{"compound": "monoclinic C1 La1 O1", "space_group": "C2/m", "method": "an optimally tuned hybrid (PBE-based)", "optimally tuned α_SR [%]": 31.1, "spatial spread of the Wannier orbital on which the hybrid functional is tuned [Å²]": 2.41}
{"compound": "monoclinic As1 N3 Si1", "space_group": "P21", "method": "DFT-r2SCAN", "bulk modulus [GPa]": 118}
{"compound": "tetragonal Cu1 In8 La2", "space_group": "P4/mmm", "method": "DFT-r2SCAN", "crystal density [g/cm³]": 7.48, "energy above the convex hull of competing phases [meV atom⁻¹]": 17, "cohesive energy [eV atom⁻¹]": 3.25, "total DOS at the Fermi energy [per eV per atom]": 0.41}
{"compound": "CrVMoO7", "space_group": "P-1", "method": "r²SCAN+U", "remark": "without scattering by spins", "BTE-calculated LTC along the a axis at room temperature using r2SCAN+U [W m⁻¹ K⁻¹]": 3.03, "lattice thermal conductivity along the b axis at room temperature (BTE, r2SCAN+U) [W m⁻¹ K⁻¹]": 2.10, "κ_L along c at room temperature (r2SCAN+U, phonon BTE) [W m⁻¹ K⁻¹]": 2.32, "phonon thermal conductivity κ_ph in the direction where it is highest, from the Boltzmann equation with r2SCAN+U at room temperature [W m⁻¹ K⁻¹]": 3.11, "r2SCAN+U BTE mean phonon thermal conductivity at room temperature neglecting phonon-isotope scattering [W m⁻¹ K⁻¹]": 2.49}
{"compound": "orthorhombic In4 La3 Mg7", "space_group": "Immm", "system": "(012) facet", "method": "r²SCAN+rVV10", "surface formation energy [J/m2]": 0.99}
{"compound": "cubic Li3 Se4 V1", "space_group": "P-43m", "method": "evGW0 from r²SCAN", "minimum direct band gap (evGW0) [eV]": 4.06}
{"compound": "scheelite CaWO4", "method": "r²SCAN+U", "net magnetic moment μ [μ_B/atom]": 0.00}
{"compound": "alpha-Ta2C", "space_group": "P-3m1", "method": "DFT-r2SCAN", "avg. imaginary dielectric constant from band-to-band transitions (800–2500 nm)": 34.0, "⟨σ_abs⟩/V over the 700–1350 nm band for a small sphere in H₂O [μm² per μm³]": 5.1, "⟨σ_abs⟩/V over the 400–700 nm band for a small sphere in H₂O [μm² per μm³]": 12.8}
{"compound": "orthorhombic Nb1 Rh1 Si1", "space_group": "Pnma", "method": "DFT-r2SCAN", "formation enthalpy [eV atom⁻¹]": -0.93}
{"compound": "Ti2GaN", "space_group": "P63/mmc", "method": "r²SCAN+rVV10, for the best-conducting or the mean polarisation", "remark": "above a zero of ε1 at 0.64 eV that is too damped to count", "lowest plasmon energy (best-conducting or mean polarization) [eV]": 15.87}
{"compound": "orthorhombic C1 Sc3 Zn1", "space_group": "Imma", "method": "DFT-r2SCAN", "calculated VBM–CBM gap [eV]": 0.00}
{"compound": "BaW2O6", "space_group": "C2/m", "method": "HSE06, on the structure from r²SCANh", "optical dielectric constant ε_∞ calculated with HSE06": 4.31}
{"compound": "monoclinic Ba1 F5 La1", "space_group": "C2/c", "method": "DFT-r2SCAN", "formation enthalpy [eV atom⁻¹]": -4.35}
{"compound": "hexagonal Ge1 Li1 Y1", "space_group": "P-62m", "method": "DFT-r2SCAN", "net magnetic moment μ [μ_B/atom]": 0.00}
{"compound": "orthorhombic Ag1 Cd2 In1 Se4", "space_group": "Pmn21", "method": "r²SCAN+rVV10", "formation enthalpy [eV atom⁻¹]": -0.61}
{"compound": "rhombohedral Al1 Cr3 Mg2 S8", "space_group": "R-3m", "method": "DFT-r2SCAN", "formation enthalpy [eV atom⁻¹]": -1.28}
{"compound": "β′-MoO3", "method": "r²SCAN+U", "bulk modulus [GPa]": 35}
{"compound": "tetragonal Ir3 Li1 Pu4", "space_group": "I4/mcm", "method": "Meep, on r²SCAN", "wire-grid extinction ratio (ER) at λ = 193 nm [dB]": 14.7, "wire-grid transmittance T at λ = 193 nm [%]": 30}
{"compound": "tetragonal ordered ScSe0.8S0.2", "space_group": "I4/m", "method": "r²SCAN, from the optical spectrum", "intraband plasma frequency [eV]": 3.78}
{"compound": "Sc2ZrN3", "space_group": "Immm", "method": "DFT-r2SCAN", "intrinsic resistivity at 300 K [μΩ·cm]": 11.2}
{"compound": "tetragonal Al2 Sn1 Te1", "space_group": "I-42d", "system": "temperature: 600, bands: hse06, doping: 19", "method": "r²SCAN's bands fitted to HSE06's (with spin-orbit coupling)", "HSE06+SOC band gap of the bands used (negative for band overlap) [eV]": 1.40}
{"compound": "tetragonal As1 Se1 Th1", "space_group": "P4/nmm", "system": "wavelength: 555, thickness: 200", "method": "PBEsol, for the best-conducting or the mean polarisation", "remark": "above a zero of ε1 at 1.84 eV that is too damped to count", "lowest plasmon energy (best-conducting or mean polarization) [eV]": 17.04}
{"compound": "tetragonal Mg1 Ru4 Si3", "space_group": "P4/mmm", "system": "(112) facet", "method": "DFT-r2SCAN", "work function Φ [eV]": 4.57}
{"compound": "orthorhombic ordered Mg0.75Cd0.25O", "space_group": "Pmn21", "system": "temperature: 300, mass of: Cd, mass: 200.6", "method": "Boltzmann equation in the hybrid HSE06, with Cd's mass set to 200.6", "average κ_L at room temperature (HSE06 BTE, one element's mass modified) [W m⁻¹ K⁻¹]": 20.97, "largest principal value of the HSE06 BTE lattice thermal conductivity tensor at room temperature after mass substitution on one element [W m⁻¹ K⁻¹]": 24.28, "HSE06 Boltzmann-transport lattice thermal conductivity κ_l along the poorest-conducting direction at room temperature after mass substitution on one element [W m⁻¹ K⁻¹]": 18.58, "ratio of maximum to minimum directional lattice thermal conductivity at room temperature from the Boltzmann transport equation with HSE06 and a modified atomic mass for one element": 1.31, "isotopically pure κ_lat at room temperature (orientational average, phonon BTE, HSE06, mass substitution on one element) [W m⁻¹ K⁻¹]": 22.20, "mean relative phonon linewidth at room temperature (BTE, HSE06, one element's mass changed) [%]": 0.77}
{"compound": "monoclinic Ca3 Ga2 Ge4 O14", "space_group": "C2", "method": "Boltzmann equation in r²SCAN", "fraction of the phonon thermal conductivity carried by interband tunneling at room temperature (r2SCAN BTE) [%]": 53.17, "lattice thermal conductivity anisotropy ratio κ_max/κ_min at room temperature (BTE, r2SCAN)": 1.29, "lowest directional κ_L at room temperature (r2SCAN) [W m⁻¹ K⁻¹]": 1.23, "mean phonon Γ/ω at room temperature (r2SCAN BTE) [%]": 5.18, "BTE-calculated mean phonon thermal conductivity κ_ph at room temperature using the r²SCAN functional [W m⁻¹ K⁻¹]": 1.37}
{"compound": "hexagonal In1 Sc2", "space_group": "P63/mmc", "method": "DFT-r2SCAN", "formation enthalpy [eV atom⁻¹]": -0.48}
{"compound": "orthorhombic Co1 P1 V1", "space_group": "Pnma", "method": "DFT-r2SCAN", "net magnetic moment μ [μ_B/atom]": 0.00}
{"compound": "monoclinic ordered Ta0.5Nb0.5O2", "space_group": "P21", "system": "(001) facet", "method": "DFT-r2SCAN", "VBM depth below vacuum [eV]": 4.95}
{"compound": "hexagonal ordered AlTe0.5Se0.5", "space_group": "P-6m2", "method": "G0W0 from r²SCAN (with r²SCAN's spin-orbit coupling added)", "calculated spin-orbit-corrected G0W0 minimum direct gap [eV]": 2.39, "calculated ΔE_g (direct minus fundamental, SOC-corrected G0W0) [eV]": 0.40}
{"compound": "tetragonal Cu1 N3 Pr3", "space_group": "P4/mmm", "method": "r²SCAN+rVV10", "cell volume per atom [Å³ per atom]": 17.0}
{"compound": "hexagonal C6 Yb1", "space_group": "P63/mmc", "method": "DFT-r2SCAN", "net magnetic moment μ [μ_B/atom]": 0.00}
{"compound": "rhombohedral Mg1 O12 P3 Sc1 Ti1", "space_group": "R3c", "method": "r²SCAN+U", "formation enthalpy [eV atom⁻¹]": -2.98}